Within r2SCAN0, LiCAF (P$\bar{3}$1c, No. 163) is found to have a band gap by r2SCAN0 of 11.51 eV. As measured, it has a band gap of 12.65 eV (Li2ZrF6 type).